First-principles data

Task: estimate the GGA-PBEsol result for the band of the antisymmetric Hf-Cl stretch of Cl bonded to Hf (one mode per cell) at the reacting site after the step Ta-O-H* + HfCl4 → Ta-O-HfCl3* + HCl (earlier: TaCl5 binds at O-H and loses Cl as HCl, then H2O replaces the grafted group's Cl with OH, releasing HCl (four times)) on α-cristobalite SiO2(101) with 4.9 single silanols per nm² (1.6 nm² cell) (remark: the product may have lower forms).
Answer: mean length of the bonds involved in the stretch 2.375 angstrom